{"formula": "ordered Hg0.8Zn0.2Se0.4Te0.6", "sg": "Imm2, no. 44", "case": "+1.5% shear, axes [001] and [010]", "xc": "DFT (PBEsol)", "energy relative to the unstrained cell [meV/atom]": 0.469, "shear stress [GPa]": 0.325}
{"formula": "N5 Sc1 Y4", "sg": "I4/m, no. 87", "case": "fixed ScIn4N5 cell", "xc": "r2SCAN meta-GGA", "remark": "without LO-TO splitting", "highest zone-center phonon frequency [cm-1]": 593}